Simulation summary

- Pd2Ti4N3 (space group P-3m1), (0001) surface: DFT (r2SCAN) E<sub>surf</sub> 1.05 J m-2
- Ni24Ir5 (space group I-43m), (211) surface: DFT (r2SCAN) E<sub>surf</sub> 2.37 J m-2
- (112) orthorhombic Th<sub>6</sub>Ni<sub>4</sub>MgN<sub>11</sub> surface (space group Immm): r2SCAN+rVV10 E<sub>surf</sub> 1.68 J m-2
- (021) orthorhombic Ni<sub>4</sub>ScSi surface (space group Cmmm), no spin: DFT-PBEsol E<sub>surf</sub> 2.37 J m-2
- (10-14) rhombohedral V<sub>3</sub>N<sub>2</sub> surface (space group R-3c): DFT (r2SCAN) E<sub>surf</sub> 2.53 J m-2
- (110) monoclinic WLaCaLiO<sub>6</sub> surface (space group P2<sub>1</sub>): DFT (r2SCAN) E<sub>surf</sub> 0.91 J m-2
- (110) triclinic N<sub>3</sub>H<sub>12</sub>KSn<sub>4</sub>F<sub>12</sub> surface (space group P1): DFT (r2SCAN) E<sub>surf</sub> 0.19 J m-2
- (210) orthorhombic ordered In<sub>0.5</sub>Ga<sub>0.5</sub>I<sub>2</sub> surface (space group Pnna): r2SCAN+rVV10 E<sub>surf</sub> 0.18 J m-2
- (211) cubic Be<sub>7</sub>Co<sub>4</sub>Ti<sub>3</sub>Si surface (space group Fm-3m), no spin: DFT (r2SCAN) E<sub>surf</sub> 2.78 J m-2
- (001) monoclinic PbNa<sub>2</sub>Cs<sub>2</sub>Si<sub>11</sub>As<sub>10</sub>P<sub>2</sub> surface (space group Pm): DFT (r2SCAN) (remark: may be polar) E<sub>surf</sub> 0.31 J m-2
- (100) rutile SnO<sub>2</sub> surface (space group P4<sub>2</sub>/mnm): r2SCAN+rVV10 E<sub>surf</sub> 1.69 J m-2
- (100) tetragonal InRu<sub>3</sub>Sc<sub>4</sub> surface (space group P4/mmm): DFT (r2SCAN) E<sub>surf</sub> 1.59 J m-2
- Ca3(AsO4)2 (space group C2/c), (10-2) surface: DFT (r2SCAN) E<sub>surf</sub> 0.74 J m-2
- (100) triclinic Al<sub>2</sub>TlKAs<sub>4</sub>S<sub>10</sub> surface (space group P1): DFT (r2SCAN) E<sub>surf</sub> 0.34 J m-2
- Ga2AlN3 (space group P-4m2), (100) surface: DFT (r2SCAN) E<sub>surf</sub> 2.18 J m-2
- ScTiFe4Ge2 (space group P4/mmm), (211) surface: DFT (r2SCAN) E<sub>surf</sub> 1.62 J m-2